DFT results

tetragonal yttrium dicarbide, uniaxially strained by -2% along [001]
functional: GGA-PBEsol
mean transverse strain ε_trans: 0.160 %

AlB2-type NbB2 [P6/mmm], +1% uniaxial strain along [0001]
functional: GGA-PBEsol
mean transverse strain ε_trans: -0.249 %

MgZnO2 [P-6m2], -2% uniaxial strain along [1-100]
functional: GGA-PBEsol
mean transverse strain ε_trans: 0.791 %

rutile-type ruthenia, uniaxially strained by +1.5% along [110]
functional: GGA-PBEsol
mean transverse strain ε_trans: -0.249 %

D022 vanadium trialuminide [I4/mmm], uniaxially strained by +4.5% along [110]
functional: r2SCAN meta-GGA
mean transverse strain ε_trans: -0.499 %

As1 B2 N1 [P-4m2], uniaxially strained by -1.5% along [110]
functional: r2SCAN meta-GGA
mean transverse strain ε_trans: 0.291 %

ScInN2 [P-4m2], +1.2% uniaxial strain along [001]
functional: GGA-PBEsol
mean transverse strain ε_trans: -0.475 %

B2 Co2 La1 [I4/mmm], uniaxially strained by +1% along [001]
functional: GGA-PBEsol
mean transverse strain ε_trans: -0.206 %

rhombohedral tetraaluminium tricarbide [R-3m], uniaxially strained by +0.8% along [0001]
functional: GGA-PBEsol
mean transverse strain ε_trans: -0.095 %

zinc blende ZnS, uniaxially strained by +1.5% along [111]
functional: GGA-PBEsol
remark: doubtful
mean transverse strain ε_trans: -0.264 %

AlB2-type titanium diboride, uniaxially strained by +2.4% along [1-100]
functional: GGA-PBEsol
mean transverse strain ε_trans: -0.315 %

MgGeN2 [R-3m], +0.8% uniaxial strain along [0001]
functional: GGA-PBEsol
mean transverse strain ε_trans: -0.071 %

ordered Ga0.5Al0.5N [R-3m], uniaxially strained by +1.6% along [0001]
functional: GGA-PBEsol
mean transverse strain ε_trans: -0.168 %

B2AsSb [R3m], -3% uniaxial strain along [0001]
functional: GGA-PBEsol
mean transverse strain ε_trans: 0.438 %

Al1 B1 N2 [R3m], uniaxially strained by -1% along [0001]
functional: GGA-PBEsol
mean transverse strain ε_trans: 0.172 %

AlN (aluminium nitride), uniaxially strained by -2.25% along [11-20]
functional: GGA-PBEsol
mean transverse strain ε_trans: 0.556 %